hexagonal Hf<sub>5</sub>ZnSb<sub>3</sub> (P6<sub>3</sub>/mcm, no. 193) by DFT-r2SCAN → bulk modulus B<sub>0</sub> 129 GPa
monoclinic ordered PbBr<sub>0.5</sub>Cl<sub>1.5</sub> (C2/m, no. 12) by r2SCAN with spin-orbit coupling → relative weight of the Rashba component in the r2SCAN conduction-band-edge spin texture 0.00 %, r2SCAN VBM valley splitting 0.000 meV
triclinic potassium tetrasilicate (K<sub>2</sub>Si<sub>4</sub>O<sub>9</sub>) (P-1, no. 2) by DFT-r2SCAN → position of the hole polaron level relative to the valence band edge 2.84 eV, stabilisation energy of the self-trapped hole relative to the delocalised hole 1.32 eV
TiGe2 (P6222), (11-21) surface by DFT-r2SCAN → workfunction 4.2 eV
ScGe3Te6 (P21/m) by DFT-HSE06 → calculated VBM–CBM gap 0.0 eV
tetragonal NaInTe<sub>2</sub> (I4/mcm, no. 140) by r2SCANh → ΔE<sub>f</sub> -0.8 eV per atom
tetragonal ordered SrHf<sub>0.125</sub>Ti<sub>0.875</sub>O<sub>3</sub> (I4mm, no. 107) by r2SCAN, harmonic → frequency of the lowest-lying optic mode at the Brillouin-zone centre (r²SCAN, imaginary taken as negative) -101 cm⁻¹, maximum Γ-point phonon frequency ω<sub>max</sub> (r²SCAN, no non-analytic term correction) 885 cm⁻¹, r2SCAN minimum phonon frequency ω<sub>min</sub> over cell-doubling modes (< 0 if imaginary) -98 cm⁻¹, largest imaginary phonon frequency (r2SCAN, given as negative, 0 if none) -101 cm⁻¹, highest r2SCAN phonon frequency 887 cm⁻¹
In6MoO12 (R-3) by an optimally tuned hybrid (PBE-based, with a spin-orbit correction) → calculated direct–fundamental bandgap difference (optimally tuned hybrid functional) 0.05 eV
cubic Sc<sub>3</sub>ReO (Pm-3m, no. 221) by DFT-r2SCAN → magnetic moment per atom 0.0 μ_B/atom
monoclinic Y<sub>2</sub>Te<sub>4</sub>O<sub>11</sub> (C2/c, no. 15) by DFT-HSE06 → volume 15 A^3/atom
Ti6PdGe (Pm-3) by DFT-r2SCAN → volume 16 A^3/atom
cubic silver(I) hexafluorophosphate (AgPF<sub>6</sub>) (Fm-3m, no. 225) by DD-RSH-CAM → bandgap calculated with the DD-RSH-CAM functional 10.44 eV
HfReSi (P-62m) by DFT-r2SCAN → volume 16 A^3/atom
cubic Ti<sub>2</sub>Ni (Fd-3m, no. 227) by DFT-r2SCAN → calculated VBM–CBM gap 0.0 eV
Li2Ni3Zn4 (P-3m1), (10-13) surface, no spin by DFT-r2SCAN → surface energy γ 1.3 J/m²
cubic LiRh<sub>2</sub>Ge (Fm-3m, no. 225) by DFT-r2SCAN → volume 13 A^3/atom
triclinic Cu<sub>16</sub>Zn<sub>7</sub>CrSn<sub>8</sub>Se<sub>24</sub>S<sub>8</sub> (P1, no. 1) by DFT-r2SCAN (remark: the magnetic order is undecided) → max. atomic moment 3.32 μB, J<sub>s</sub> 0.03 T, energy of the lowest non-ferromagnetic order relative to the ferromagnetic state 0.0 meV per magnetic atom
AuCu3-type ScIn<sub>3</sub> (Pm-3m, no. 221), (211) face by DFT-r2SCAN → workfunction 4.0 eV
monoclinic La<sub>7</sub>LuTa<sub>8</sub>O<sub>8</sub>N<sub>16</sub> (Cm, no. 8), (12-1) face by DFT-r2SCAN → surface energy γ 1.4 J/m²
orthorhombic Cu<sub>6</sub>Al<sub>5</sub> (Cmmm, no. 65) by DFT-r2SCAN → shear elastic modulus 60 GPa, Young modulus 154 GPa
triclinic Ba<sub>7</sub>Cu<sub>24</sub>ZnO<sub>32</sub> (P1, no. 1) by r2SCAN+U → shear elastic modulus 36 GPa, Young modulus 94 GPa
monoclinic Lu<sub>2</sub>GeO<sub>5</sub> (C2/c, no. 15) by DFT-HSE06 → calculated minimum direct band gap 5.58 eV, calculated energy gap including spin-orbit interaction 5.57 eV
trigonal Fe<sub>2</sub>Co<sub>3</sub>Si (P-3m1, no. 164) by DFT-r2SCAN → ΔE<sub>f</sub> -0.3 eV per atom
BiAlS3 (Ama2) by HSE06+D3 → magnetic moment per atom 0.0 μ_B/atom
cubic Co<sub>3</sub>Al<sub>3</sub>Si<sub>4</sub> (Im-3m, no. 229) by DFT-r2SCAN → density 4.75 g cm⁻³, energy relative to the most stable decomposition products 41 meV atom⁻¹, energy of cohesion 4.71 eV per atom, electronic DOS g(E<sub>F</sub>) 0.27 per eV per atom
monoclinic Y<sub>2</sub>FeCrO<sub>6</sub> (P2<sub>1</sub>/c, no. 14) by r2SCAN+rVV10 → ΔE<sub>f</sub> -3.1 eV per atom
triclinic In<sub>28</sub>Ga<sub>3</sub>BO<sub>48</sub> (P-1, no. 2) by DFT-r2SCAN → shear elastic modulus 59 GPa, Young modulus 158 GPa
AgCuZnGeTe4 (I-4), (110) surface by DFT-r2SCAN → r2SCAN molecular adsorption energy of H<sub>2</sub> -0.17 eV
tetragonal ordered HgSe<sub>0.75</sub>S<sub>0.25</sub> (P-4m2, no. 115) by DFT-r2SCAN → calculated VBM–CBM gap 0.0 eV
orthorhombic LuNiGe<sub>2</sub> (Immm, no. 71) by DFT-r2SCAN → magnetic moment per atom 0.0 μ_B/atom
rhombohedral TlSc<sub>24</sub>In<sub>7</sub>S<sub>48</sub> (R3, no. 146) by r2SCANh → magnetic moment per atom 0.0 μ_B/atom
triclinic Ba<sub>3</sub>Ni<sub>6</sub>V<sub>2</sub>O<sub>8</sub>(AsO<sub>4</sub>)<sub>4</sub> (P1, no. 1) by r2SCAN+U+rVV10 → density 5.27 g cm⁻³, energy relative to the most stable decomposition products 0 meV atom⁻¹